First-principles data

A C atom (in C3H7Cl2Si; bonded to 3 H and C) of the adsorbed product of the step O-H* + Si(nPr)Cl3 → O-Si(nPr)Cl2* + HCl on amorphous SiO2 surface at a coverage of 4.1 OH per nm² (areal coverage of 0.69 per square nanometer) was studied in r2SCAN+rVV10 (remark: one small patch, and a learned potential made the glass; the surface is metastable, as it has a lower form; the product may have lower forms), where its internuclear distance of the carbon-hydrogen bond equals 1.09 Å, its bond distance R(C–C) equals 1.52 Å and its height above the topmost non-hydrogen atom of the adsorbate-free surface equals 2.1 Å.